Computed values

At the r²SCAN, against HSE06's band edges level, Al_Si in ordered MgSiAs1.5P0.5 [C2] shows a donor ionization energy of 1.83 eV. According to r²SCAN+rVV10, La2 Pb1 Te1 [R-3m] has a net magnetic moment μ of 0.00 μ_B/atom. According to r²SCAN, Y15WPt16P16 [Fmm2] has a formation energy per atom of -1.40 eV/atom. According to r²SCAN+rVV10, Li1 Pm1 Sb2 [P4/nmm] has a compression modulus of 55 GPa. According to r²SCAN, Cu15 In1 Zn4 [P4/mmm] has a mean atomic volume of 12.3 Å3/atom. At the r²SCAN level, rutile GeO2 shows a degree of elongation of the equilibrium particle shape of 1.6, a Wulff shape flatness of 1, a percentage of total facet area from the dominant form in the equilibrium morphology of 27 %, a weighted surface energy of the Wulff shape of 1.404 J m-2, a nanoparticle formation energy (size 5 nm) of -1.713 eV/atom and a degree of sphericity of the equilibrium crystal habit of 0.93. According to r²SCAN, Co2 Hf2 Zn1 [P4/mbm] has a compression modulus of 136 GPa. At the HSE level, ordered ZnTe0.875S0.125 [F-43m] shows a calculated E_g of 1.69 eV.